HSE12s gives a neutral C vacancy (site 2 of 5) in NbW3MoC5 in P3m1 (40-atom cell) a density of states within about 0.4 eV of the Fermi level of 0.209 states/eV per atom.
r2SCAN+rVV10 predicts that a neutral In monovacancy (VIn) (site 2 of 2) in tetragonal CdIn2Se4 in I-42m (simulation box of 28 atoms) has a net spin moment of the cell of 1 μB and a largest spin moment on one atom of 0.253 μB.
r2SCAN+D4 predicts that Ba4Mg2AsO5 in P1 (far pair) (remark: doubtful: it includes the strain energy of another functional's geometry) has an interaction energy of the pair (negative for attraction) of -3.170 eV.
PET-MAD-S 1.6 (machine-learned potential) gives a neutral Si-on-Ge antisite (SiGe) (site 8 of 8) in orthorhombic Ge2Si in Pmm2 (48-atom supercell, Si-rich conditions) a defect formation energy of 0.01 eV.
DFT-HSE06 predicts that the (101) face of tetragonal Rh4Pt in I4/m (9.7 Å thick film) (remark: doubtful: it includes the strain energy of another functional's geometry) has a surface energy of 2.50 J/m².
r2SCAN+SOC gives the (110) face of tetragonal HfZr5Ru4 in P4/mmm (6.9 Å thick film) a work function of 4.19 eV.
Experiment gives YB6 (Pm-3m) a work function of 2.22 eV (thermionic emission). HISS gives the (110) face of cubic YB6 in Pm-3m (14.4 Å thick film) a work function of 5.37 eV.
optB88-vdW predicts that a neutral interstitial N atom (N_i) in trigonal Zr6RhAs2 in P31m (simulation box of 27 atoms) has a density of states within about 0.4 eV of the Fermi level of 0.702 states/eV per atom.
r2SCAN+rVV10 gives a neutral In vacancy (site 8 of 8) in In8P3As4Sb in R3m (48-atom cell) (remark: doubtful: the moment doesn't fit the electron count, so bands are partly filled on this k-mesh) a calculated gap between filled and empty levels of 0.000 eV.
r2SCAN+D3(BJ) gives the (10-10) face of 2H-CuAlO2 (4.9 Å thick film) a surface energy of 1.33 J/m².
OFR2 gives a substitutional Hf impurity at the Mo site (HfMo) in Cr3Si-type Mo3Si (4.17% Hf doping) a density of states within about 0.4 eV of the Fermi level of 0.470 states/eV per atom.
r2SCAN+D3(BJ) gives a substitutional I impurity at the Se site (ISe) (site 2 of 3) in trigonal TaWSSe3 in P-3m1 (substituted fraction x = 1/18) a substitution energy of 0.36 eV.
DFT-r2SCAN gives a neutral Mg vacancy (4-fold site) in CaMg2AsSb in P3m1 (45-atom cell, from the pure elements) (remark: doubtful) a defect formation energy of 2.74 eV.
r2SCAN+SOC predicts that tetragonal VMo2B2 in P4/mbm has a density of states within about 0.2 eV of the Fermi level of 0.458 states/eV per atom.
DFT-r2SCAN predicts that tetragonal NaCu2CaYS4 in P-42m (remark: doubtful: the cell and its end members may not have kept one structure) has an energy of mixing from Na3CaYS4 and Cu3CaYS4 in the P-43m structure of -24.39 meV/atom.
DFT-PBEsol predicts that the (10-10) face of trigonal Hf2Pd3In in P-3m1 (4.0 Å thick film) has a density of states within about 0.2 eV of the Fermi level of 0.686 states/eV per atom.
DFT-r2SCAN gives a substitutional Ge impurity at the As site (GeAs) (8-fold site) in orthorhombic Ca6As3O2 in Fmmm (substituted fraction x = 1/9) a density of states within about 0.4 eV of the Fermi level of 0.469 states/eV per atom.
DFT-r2SCAN predicts that the (010) face of monoclinic Sn5BiSe6 in C2/m (6.2 Å thick film) (remark: doubtful) has a work function of 4.17 eV.
PET-OMAD-S (machine-learned potential) predicts that a neutral Mo-on-W antisite (next to 6 Nb and 2 W) in Nb3W3Mo2 in R-3m (32-atom cell, from the pure elements) has a defect formation energy of -0.16 eV.
MACE-MPA-0 (machine-learned potential) gives monoclinic In3Au2Sb2P3 in Cm an energy of formation of 0.06 eV per atom.
r2SCAN+D4 gives monoclinic LuSbI6 in C2 a calculated smallest direct gap of 2.804 eV.
mBEEF gives a (110)-oriented film of IrRh4 (~8 Å thick ({210} of the parent cubic lattice)) a work function of 4.65 eV.
DFT-PBEsol predicts that the (100) surface of In4GaAs2Sb3 in I-4m2 (8.9 Å film) has an ionization potential of 4.52 eV.
DFT-PBEsol predicts that a neutral C monovacancy (VC) (next to 6 W) in trigonal NbWAlC in P-3m1 (32 atoms per supercell, pure elements as reference) has a defect formation energy of -0.24 eV.
optPBE-vdW gives tetragonal Cs3MnI5 in I4/mcm a largest spin moment on one atom of 4.260 μB.
MACE-MPA-0 (machine-learned potential) predicts that a substitutional Rh impurity at the Si site (RhSi) in cubic Bi4Si3O12 in I-43d (substituted fraction x = 1/6) (remark: doubtful) has a substitution energy of 8.53 eV.
r2SCAN+SOC gives the (110) face of tetragonal Zr2NbPd in P4/mmm (7.1 Å thick film) a work function of 4.07 eV.
DFT (LDA) predicts that Zr6MnSn2 in P-62m has a volume of 20.3 Å³ per atom.
rev-vdW-DF2 predicts that the (001) surface of LaPtGe2 in Cmcm (4.4 Å film) has a work function of 4.03 eV.
r2SCAN+D3(BJ)-ATM predicts that a neutral Br monovacancy (VBr) (site 2 of 2) in orthorhombic Rb4AuBr3 in Cmmm (simulation box of 32 atoms) has a net spin moment of the cell of 1 μB and a largest spin moment on one atom of 0.020 μB.
DFT-r2SCAN gives the (010) face of monoclinic CoMnS3 in P21/m (11.4 Å thick film) (remark: doubtful) a surface energy of 0.86 J/m².
DFT (LDA) gives the (001) face of monoclinic SrGeSe3 in C2/m (14.1 Å thick film) (remark: doubtful: it includes the strain energy of another functional's geometry) a surface energy of 0.31 J/m².